compound	system	method	remark	result
SiO₂ (amorphous, Si-CH₃ coverage 4.1 nm⁻²)	etch step (*O)3Si(CH3) + HF(g) → (*O)2SiF(CH3) + *OH (HF breaking the Si-O back bond), four-coordinate Si site, Si-O = 1.61/1.64/1.66 Å and Si-C = 1.84 Å in the initial state, 1.66 Å bond dissociates, 1.45 nm² periodic cell	HSE06-D3(BJ)//r2SCAN+rVV10 with a ωB97M-V cluster correction	r2SCAN+rVV10 missed its lab check on barriers; may include the release of crowding strain; one patch of a glass that a learned potential made; one site of one small amorphous model	intrinsic activation barrier (referenced to the adsorbed reactants) 1.29 eV; TS energy relative to isolated reactants 0.91 eV; reverse barrier height 2.48 eV
(111) surface of silicon with every outermost atom terminated by a single hydrogen atom	etch step (*Si)SiBr3 + HCl(g) → *SiH + SiBr3Cl(g) (HCl breaking the last Si-Si back bond), simulation box with 1.15 nm² in-plane area	HSE06-D3(BJ)//r2SCAN+rVV10	r2SCAN+rVV10 missed its lab check on barriers	intrinsic activation barrier (referenced to the adsorbed reactants) 2.37 eV; TS energy relative to isolated reactants 2.12 eV; ΔE‡_rev (adsorbed products → TS) 2.53 eV; overall activation barrier including desorption (largest uphill energy difference from any state to a later one) 2.37 eV